ScZrCo10 in #47
functional: r2SCAN
states at the Fermi level: 0.85 per eV per atom

Zr2CS (zirconium carbosulfide) in #160
functional: r2SCAN
states at the Fermi level: 0.078 per eV per atom

Nb12RhPt3 in #47
functional: r2SCAN
states at the Fermi level: 1.10 per eV per atom

CaLaMg17 in #160
functional: r2SCAN
states at the Fermi level: 0.42 per eV per atom

LaAu3Al7 in #167
functional: r2SCAN
states at the Fermi level: 0.19 per eV per atom

TlPb2Cl6 in #136
functional: r2SCAN+rVV10
states at the Fermi level: 0.23 per eV per atom

Ba2PbPuS5 in #36
functional: r2SCAN+rVV10
states at the Fermi level: 0.19 per eV per atom

CaCuGa2 in #63
functional: r2SCAN
states at the Fermi level: 0.28 per eV per atom

TiRh4Al5 in #123
functional: r2SCAN
states at the Fermi level: 0.25 per eV per atom

Sc2Ni2Al in C2/c
functional: r2SCAN
states at the Fermi level: 0.67 per eV per atom

Zr3AlO in #63
functional: r2SCAN
states at the Fermi level: 0.48 per eV per atom

ordered BaIn0.5Ga3.5 in #115
functional: r2SCAN
states at the Fermi level: 0.23 per eV per atom

Sc2FeRu3 in #166
functional: r2SCAN
states at the Fermi level: 0.69 per eV per atom

Ti9Zn2Al in #123
functional: r2SCAN
states at the Fermi level: 0.98 per eV per atom

FeNi5Rh4 in #12
functional: r2SCAN
states at the Fermi level: 0.87 per eV per atom

Y4AuGa3 in #25
functional: r2SCAN
states at the Fermi level: 0.58 per eV per atom